Calculated properties

SevenNet-0 (machine-learned potential) gives the (100) surface plane of yttrium copper arsenide (YCuAs2) in P4/nmm (5.8-Å-thick slab) a surface formation energy of 0.90 J/m^2. LDA gives the (100) surface of SnSiO4 in P-421m (4.4 Å film) a surface formation energy of 0.91 J/m^2. LDA predicts that the NbZrCN(110) surface in P4/mmm (6.7-Å-thick slab) (remark: doubtful: it includes the strain energy of another functional's geometry) has a surface formation energy of 1.83 J/m^2. MACE-MPA-0 (machine-learned potential) gives the (001) surface plane of barium nickel arsenide (BaNi2As2) in C2/m (11.7-Å-thick slab) a surface formation energy of 0.59 J/m^2. PET-MAD-S 1.6 (machine-learned potential) gives the ordered CdS0.2Se0.4Te0.4(11-20) surface in R3m (8.9-Å-thick slab) a surface formation energy of 0.29 J/m^2. PET-OMAD-S+D3(BJ) (machine-learned potential) predicts that the aluminum hydride(11-20) surface in R-3c (6.7-Å-thick slab) has a surface formation energy of 0.96 J/m^2. PBEsol gives the (110) surface of LiMg2Ag in Fm-3m (9.4 Å film) (remark: doubtful: it includes the strain energy of another functional's geometry) a surface formation energy of 0.96 J/m^2. PBEsol gives the boron antimonide(110) surface in F-43m (3.7-Å-thick slab) a surface formation energy of 1.10 J/m^2.